Simulation summary

An O atom (bonded to 1 Ga and 2 Zn; 3.49 Å from the defect) at interstitial H (charge -1; as a hydroxyl; nearest metals Ga at 2.5 Å, Ga at 2.5 Å, Zn at 2.9 Å, Ga at 3.0 Å and Ga at 3.2 Å) in a-Ga-Zn-O (cation ratio Ga:Zn = 2:1) was studied in r2SCAN meta-GGA (remark: not checked against measurements; a learned potential made the glass; metals trap two of the electrons, and in HSE06 such forms are almost never as stable as charge +1; includes a lasting rearrangement of the glass; without the cell's charged background, about 0.2 eV higher per unit of positive charge; with the core hole its sign may differ), where its initial-state O 1s binding-energy shift (relative to its element's mean in the defect-free film) equals -0.11 eV and its initial-state O 1s binding-energy shift (relative to the same atom without the defect) equals -0.02 eV. Within r2SCAN meta-GGA, an O atom (bonded to 3 In and 1 Ga; 3.01 Å from the defect) at an O vacancy (charge 0; the missing O was bonded to 2 Ga and 1 Zn; nearest metals Ga at 2.3 Å, Zn at 2.7 Å, Ga at 3.1 Å, Ga at 3.2 Å and Zn at 3.5 Å) in amorphous InGaZnO4 (remark: not checked against measurements; a learned potential made the glass; includes a lasting rearrangement of the glass; with the core hole its sign may differ) is found to have an initial-state O 1s binding-energy shift (relative to its element's mean in the defect-free film) of 0.34 eV and an initial-state O 1s binding-energy shift (relative to the same atom without the defect) of 0.42 eV. An O atom (bonded to 1 In, 1 Ga and 2 Zn; 2.70 Å from the defect) at interstitial H (charge -1; as H on metal; nearest metals Zn at 1.9 Å, In at 1.9 Å, Ga at 2.6 Å, In at 2.8 Å and Zn at 2.8 Å) in a-InGaZnO (In:Ga:Zn = 1:3:2) was studied in r2SCAN meta-GGA (remark: not checked against measurements; a learned potential made the glass; usually not the lowest form at this charge; includes a lasting rearrangement of the glass; without the cell's charged background, about 0.2 eV higher per unit of positive charge; with the core hole its sign may differ), where its initial-state O 1s binding-energy shift (relative to its element's mean in the defect-free film) equals 0.04 eV and its initial-state O 1s binding-energy shift (relative to the same atom without the defect) equals -0.10 eV. An O atom (bonded to 3 In; 2.81 Å from the defect) at interstitial H (charge -1; as a hydroxyl; nearest metals In at 2.5 Å, In at 2.6 Å, In at 2.8 Å, In at 2.8 Å and Zn at 3.4 Å) in a-InGaZnO (In:Ga:Zn = 10:1:1) was studied in r2SCAN meta-GGA (remark: not checked against measurements; a learned potential made the glass; it may ionize in a larger cell; metals trap two of the electrons, and in HSE06 such forms are almost never as stable as charge +1; without the cell's charged background, about 0.2 eV higher per unit of positive charge; with the core hole its sign may differ), where its initial-state O 1s binding-energy shift (relative to its element's mean in the defect-free film) equals -0.54 eV and its initial-state O 1s binding-energy shift (relative to the same atom without the defect) equals -0.06 eV. An O atom (bonded to 2 In and 1 Ga; to 2 In and 2 Ga without the defect; 3.63 Å from the defect) at interstitial H (charge +1; as a hydroxyl; nearest metals Ga at 2.5 Å, Ga at 2.7 Å, In at 2.7 Å, In at 2.7 Å and Ga at 2.8 Å) in a-In-Ga-O (cation ratio In:Ga = 1:1) was studied in r2SCAN meta-GGA (remark: not checked against measurements; a learned potential made the glass; without the cell's charged background, about 0.2 eV higher per unit of positive charge; with the core hole its sign may differ), where its initial-state O 1s binding-energy shift (relative to its element's mean in the defect-free film) equals 0.07 eV and its initial-state O 1s binding-energy shift (relative to the same atom without the defect) equals -0.03 eV. Within r2SCAN meta-GGA, an O atom (bonded to 3 In and 1 Zn; 3.83 Å from the defect) at interstitial H (charge +1; as a hydroxyl; nearest metals In at 2.6 Å, In at 2.7 Å, In at 2.9 Å, In at 3.0 Å and In at 3.2 Å) in a-In-Zn-O (cation ratio In:Zn = 5:1) (remark: not checked against measurements; a learned potential made the glass; without the cell's charged background, about 0.2 eV higher per unit of positive charge; with the core hole its sign may differ) is found to have an initial-state O 1s binding-energy shift (relative to its element's mean in the defect-free film) of 0.08 eV and an initial-state O 1s binding-energy shift (relative to the same atom without the defect) of 0.17 eV. An O atom (bonded to 2 In and 2 Zn; 2.71 Å from the defect) at an O vacancy holding one H (charge -1; as H on metal; the missing O was bonded to 1 In and 3 Zn; nearest metals Zn at 1.5 Å, Zn at 2.0 Å, Zn at 2.1 Å, In at 2.1 Å and In at 3.5 Å) in a-In-Zn-O (cation ratio In:Zn = 1:3) was studied in r2SCAN meta-GGA (remark: not checked against measurements; a learned potential made the glass; it may ionize in a larger cell; metals trap two of the electrons, and in HSE06 such forms are almost never as stable as charge +1; without the cell's charged background, about 0.2 eV higher per unit of positive charge; with the core hole its sign may differ), where its initial-state O 1s binding-energy shift (relative to its element's mean in the defect-free film) equals 0.39 eV and its initial-state O 1s binding-energy shift (relative to the same atom without the defect) equals 0.12 eV. Within r2SCAN meta-GGA, an O atom (bonded to 2 In and 1 Zn; to 3 In without the defect; 1.58 Å from the defect) at interstitial H (charge -1; as a hydroxyl; nearest metals In at 2.6 Å, In at 2.7 Å, In at 2.8 Å, In at 2.8 Å and Zn at 3.1 Å) in a-InGaZnO (In:Ga:Zn = 4:2:3) (remark: not checked against measurements; a learned potential made the glass; it may ionize in a larger cell; metals trap two of the electrons, and in HSE06 such forms are almost never as stable as charge +1; includes a lasting rearrangement of the glass; without the cell's charged background, about 0.2 eV higher per unit of positive charge; with the core hole its sign may differ) is found to have an initial-state O 1s binding-energy shift (relative to its element's mean in the defect-free film) of -0.56 eV and an initial-state O 1s binding-energy shift (relative to the same atom without the defect) of -0.16 eV. An O atom (bonded to 1 In and 2 Ga; 3.36 Å from the defect) at an O vacancy (charge 0; the missing O was bonded to 3 In and 1 Ga; nearest metals In at 1.3 Å, Ga at 2.0 Å, In at 2.4 Å, In at 2.5 Å and Zn at 3.1 Å) in a-InGaZnO (In:Ga:Zn = 1:2:1) was studied in r2SCAN meta-GGA (remark: not checked against measurements; a learned potential made the glass; with the core hole its sign may differ), where its initial-state O 1s binding-energy shift (relative to its element's mean in the defect-free film) equals 0.28 eV and its initial-state O 1s binding-energy shift (relative to the same atom without the defect) equals -0.10 eV. An O atom (bonded to 3 Ga; 3.11 Å from the defect) at an O vacancy (charge +2; the missing O was bonded to 3 Ga; nearest metals Ga at 2.1 Å, Ga at 2.4 Å, Ga at 3.0 Å, Ga at 3.2 Å and Ga at 3.5 Å) in amorphous Ga2O3 was studied in r2SCAN meta-GGA (remark: not checked against measurements; a learned potential made the glass; the structure isn't a minimum in HSE06; includes a lasting rearrangement of the glass; without the cell's charged background, about 0.2 eV higher per unit of positive charge; with the core hole its sign may differ), where its initial-state O 1s binding-energy shift (relative to its element's mean in the defect-free film) equals 0.98 eV and its initial-state O 1s binding-energy shift (relative to the same atom without the defect) equals 0.07 eV. An O atom (bonded to 1 In, 1 Ga and 1 Zn; 3.78 Å from the defect) at interstitial H (charge -1; as a hydroxyl; nearest metals Ga at 2.4 Å, In at 2.6 Å, Zn at 2.9 Å, Ga at 3.1 Å and Ga at 3.3 Å) in a-InGaZnO (In:Ga:Zn = 1:1:2) was studied in r2SCAN meta-GGA (remark: not checked against measurements; a learned potential made the glass; metals trap two of the electrons, and in HSE06 such forms are almost never as stable as charge +1; includes a lasting rearrangement of the glass; without the cell's charged background, about 0.2 eV higher per unit of positive charge; with the core hole its sign may differ), where its initial-state O 1s binding-energy shift (relative to its element's mean in the defect-free film) equals 0.06 eV and its initial-state O 1s binding-energy shift (relative to the same atom without the defect) equals 0.28 eV. An O atom (neighbours Ga at 1.84 Å (which has 4 O), Ga at 1.89 Å (4 O), In at 2.20 Å (5 O); 2.44 Å from the defect) at an O vacancy (charge +2; the missing O was bonded to 3 Ga; nearest metals Ga at 2.1 Å, Ga at 2.6 Å, Ga at 2.7 Å, Ga at 3.1 Å and Ga at 3.4 Å) in a-In-Ga-O (cation ratio In:Ga = 1:5) was studied in r2SCAN meta-GGA (remark: not checked against measurements; a learned potential made the glass; includes a lasting rearrangement of the glass; without the cell's charged background, about 0.2 eV higher per unit of positive charge; with the core hole its sign may differ), where its initial-state O 1s binding-energy shift (relative to its element's mean in the defect-free film) equals 0.44 eV and its initial-state O 1s binding-energy shift (relative to the same atom without the defect) equals 0.76 eV. Within r2SCAN meta-GGA, an O atom (bonded to 3 In; 2.42 Å from the defect) at an O vacancy holding two H (charge 0; as two H on metals; the missing O was bonded to 4 In; nearest metals In at 2.1 Å, In at 2.2 Å, In at 2.2 Å, In at 2.3 Å and Zn at 3.5 Å) in a-In-Zn-O (cation ratio In:Zn = 1:1) (remark: not checked against measurements; a learned potential made the glass; with the core hole its sign may differ) is found to have an initial-state O 1s binding-energy shift (relative to its element's mean in the defect-free film) of -0.50 eV and an initial-state O 1s binding-energy shift (relative to the same atom without the defect) of -0.06 eV. An O atom (bonded to 4 In; 2.51 Å from the defect) at interstitial H (charge +1; as a hydroxyl; nearest metals In at 2.6 Å, In at 2.7 Å, In at 2.8 Å, In at 2.9 Å and In at 3.0 Å) in a-In-Ga-O (cation ratio In:Ga = 3:1) was studied in r2SCAN meta-GGA (remark: not checked against measurements; a learned potential made the glass; includes a lasting rearrangement of the glass; without the cell's charged background, about 0.2 eV higher per unit of positive charge; with the core hole its sign may differ), where its initial-state O 1s binding-energy shift (relative to its element's mean in the defect-free film) equals 0.23 eV and its initial-state O 1s binding-energy shift (relative to the same atom without the defect) equals -0.09 eV. Within r2SCAN meta-GGA, an O atom (bonded to 4 In; 3.73 Å from the defect) at interstitial H (charge +1; as a hydroxyl; nearest metals Ga at 2.5 Å, Ga at 2.5 Å, In at 2.6 Å, Ga at 2.7 Å and In at 3.1 Å) in a-InGaZnO (In:Ga:Zn = 2:2:1) (remark: not checked against measurements; a learned potential made the glass; without the cell's charged background, about 0.2 eV higher per unit of positive charge; with the core hole its sign may differ) is found to have an initial-state O 1s binding-energy shift (relative to its element's mean in the defect-free film) of 0.49 eV and an initial-state O 1s binding-energy shift (relative to the same atom without the defect) of 0.05 eV. Within r2SCAN meta-GGA, an O atom (bonded to 1 In and 3 Zn; 2.21 Å from the defect) at interstitial H (charge +1; as a hydroxyl; nearest metals Zn at 2.4 Å, Zn at 2.6 Å, Zn at 2.6 Å, In at 2.7 Å and Zn at 2.8 Å) in amorphous In-Zn oxide (In:Zn = 1:2) (remark: not checked against measurements; a learned potential made the glass; without the cell's charged background, about 0.2 eV higher per unit of positive charge; with the core hole its sign may differ) is found to have an initial-state O 1s binding-energy shift (relative to its element's mean in the defect-free film) of 0.28 eV and an initial-state O 1s binding-energy shift (relative to the same atom without the defect) of 0.12 eV.